Calculated properties

PbHg2ZnS4 (lead mercury zinc sulfide) (I-42m); optB88-vdW; electron band mass: 0.29 m_0
Al2Se2Te (I4_1md); GGA-PBEsol; calculated band-gap energy: 2.37 eV
SrCa3Ag6Ge2 (strontium calcium silver germanide) (R3m); GGA-PBEsol (remark: doubtful: it relaxed to a cell whose proportions differ from the given one's by over 8%); lowest Γ-point phonon frequency excluding acoustic modes (imaginary reported as negative): 52.71 1/cm
RbKAgNbO4 (I-4); HSE; calculated band-gap energy: 3.83 eV
dititanium nitride (P-3m1), on the lattice of Hf2N; PET-OMat-S (machine-learned potential) (remark: without LO-TO splitting); highest Γ-point phonon frequency: 462 1/cm
Pd2P4S11O (P2); GGA-PBEsol (remark: doubtful: the cell and its end members may not have kept one structure); ΔE_mix vs. Pmna PdP2O6 and Pmna PdP2S6: 9.785 meV atom⁻¹
Ba2CaH6 (Fm-3m); optB88-vdW; calculated minimum direct band gap: 2.410 eV
CaGeF6 (Fm-3m); LDA; calculated minimum direct band gap: 6.277 eV